r2SCAN+rVV10 run on WZ Al0.75Y0.25N(0001) between (0001)-oriented hafnium plates with no voltage across them, 8 cation planes thick, ordered alloy with zigzag chains of the rarer cation, hcp Hf strained to fit the film, single domain, at the interface that the polarization points away from (remark: not checked against measurements; the electrode is strained by up to 5.0%; an interface reacted) finished: density of atomic contacts across the interface between film-side Y and electrode-side Hf = 10.7 per nm², shortest Y(film)–Hf(electrode) distance = 3.12 Å, mean interfacial bond length between film Y and electrode Hf = 3.45 Å